Calculated properties

compound	symmetry	case	method	remark	result
AuV2S4	Imm2	v_Au[0] center, 35-atom cell, μi = μi(pure element)	HSE	doubtful: it includes the strain energy of another functional's geometry	ΔEf 0.2 eV
NiCu2O3	Pmmn	-	GGA-PBEsol	not the ground state	average volume per atom 10 Å^3/atom
Al5InN6	P3m1	V_N[0] center (site 6 of 6), 48-atom host supercell	GGA-PBEsol	doubtful	total spin magnetic moment of the cell 0.187 Bohr magnetons; highest spin magnetic moment among all atomic sites 0.019 Bohr magnetons
NbHf2Ge(110) slab	P4/mmm	7.4 Å thin film	r²SCAN	-	E_vac − EF 4.3 eV